Calculated properties

zinc-blende SiGe [F-43m], Pt on Si's site, an ordered alloy, charge +1, spin 1/2, about C3v symmetry, nucleus: Ge with 4 Si at 2.40 to 2.41 Å, 6.12 Å from the atom with the most spin, mean of 3 alike
functional: DD-PBE0 on HSE06 geometries
remark: sensitive to the k-mesh
net spin within the atom's Voronoi cell: 0.015 electrons

4H-SiC [P63mc], vanadium (V, which isn't a vacancy) on Si's site next to a vacancy of Si, 4H polytype, charge -1, spin 1, on the hexagonal site of Si and the quasi-cubic site of Si, about Cs symmetry, nucleus: V with 4 C at 1.77 to 2.01 Å, part of the defect, 3.1 Å from the atom with the most spin
functional: PBEsol on HSE06 geometries
net spin within the atom's Voronoi cell: -0.018 electrons

c-silicon, tin substitutional paired with an interstitial cobalt atom, charge +1, spin 1, about C2v symmetry, nucleus: Si with 4 Si at 2.35 to 2.39 Å and 1 Co at 2.76 Å, 2.76 Å from the atom with the most spin, mean of 4 alike
functional: HSE
net spin within the atom's Voronoi cell: -0.006 electrons
local s-channel spin population (PAW-sphere projection): 0.002 electrons
N_p↑ − N_p↓ in the atom's PAW sphere: -0.005 electrons
d contribution to the site's PAW-sphere spin magnetisation: 0.002 electrons

baddeleyite (zirconia), technetium atom occupying a zirconium lattice site, charge +1, spin 1, about C1 symmetry, nucleus: Zr with 7 O at 2.04 to 2.28 Å, 3.43 Å from the atom with the most spin
functional: PBEsol on HSE06 geometries
net spin within the atom's Voronoi cell: 0.007 electrons

α-alumina, carbon atom occupying an aluminum lattice site paired with a lanthanum atom occupying an aluminum lattice site, charge 0, spin 1/2, about C1 symmetry, nucleus: La with 10 O at 2.11 to 2.97 Å, part of the defect, 3.17 Å from the atom with the most spin
functional: r²SCAN on HSE06 geometries
net spin within the atom's Voronoi cell: 0.005 electrons

cubic gallium phosphide, missing phosphorus atom paired with an interstitial hydrogen atom, charge +1, spin 1/2, about Cs symmetry, nucleus: Ga with 4 P at 2.36 to 2.38 Å, 3.87 Å from the atom with the most spin, mean of 2 alike
functional: PBEsol on HSE06 geometries
remark: this charge is never the stable one
net spin within the atom's Voronoi cell: 0.014 electrons

m-hafnium oxide, tungsten atom occupying a hafnium lattice site paired with a zirconium atom occupying a hafnium lattice site, charge +1, spin 1/2, about C1 symmetry, nucleus: W with 7 O at 1.91 to 2.21 Å, part of the defect and with the most spin
functional: PBEsol on HSE06 geometries
net spin within the atom's Voronoi cell: 0.694 electrons

HfZrO4 (HZO) [Pc, no. 7], gallium atom occupying a hafnium lattice site paired with a tungsten atom occupying a hafnium lattice site, polar orthorhombic phase, Hf and Zr in alternate (001) planes, charge -1, spin 1, about C1 symmetry, nucleus: W with 7 O at 1.99 to 2.30 Å, part of the defect and with the most spin
functional: HSE
net spin within the atom's Voronoi cell: 1.511 electrons
local s-channel spin population (PAW-sphere projection): 0.071 electrons
N_p↑ − N_p↓ in the atom's PAW sphere: 0.005 electrons
d contribution to the site's PAW-sphere spin magnetisation: 1.449 electrons
f-orbital spin population in the atom's PAW sphere: 0.001 electrons

hafnon (hafnium silicate), silicon on the hafnium site paired with an yttrium atom occupying a hafnium lattice site, charge 0, spin 1/2, about Cs symmetry, nucleus: Hf with 8 O at 2.11 to 2.29 Å, 4.64 Å from the atom with the most spin
functional: r²SCAN on HSE06 geometries
remark: a lower, rearranged state exists
net spin within the atom's Voronoi cell: -0.001 electrons

β-Si3N4 [P63/m], interstitial Rh, charge -2, spin 1/2, about C3h symmetry, nucleus: Si with 4 N at 1.73 to 1.75 Å, 3.08 Å from the atom with the most spin, mean of 6 alike
functional: DD-PBE0 on HSE06 geometries
remark: this charge is never the stable one
net spin within the atom's Voronoi cell: 0.004 electrons

tetragonal rutile tin dioxide, mercury atom occupying a tin lattice site, charge -1, spin 1/2, about C2h symmetry, nucleus: Sn with 6 O at 2.03 to 2.08 Å, 3.74 Å from the atom with the most spin, mean of 4 alike
functional: HSE
net spin within the atom's Voronoi cell: 0.001 electrons
local s-channel spin population (PAW-sphere projection): -0.001 electrons
d contribution to the site's PAW-sphere spin magnetisation: 0.003 electrons
f-orbital spin population in the atom's PAW sphere: 0.001 electrons

wurtzite aluminum nitride [P63mc, no. 186], zinc atom occupying an aluminum lattice site paired with a missing nitrogen atom, charge -1, spin 1/2, about Cs symmetry, nucleus: Al with 3 N at 1.88 to 1.91 Å, with the most spin
functional: PBEsol on HSE06 geometries
net spin within the atom's Voronoi cell: 0.173 electrons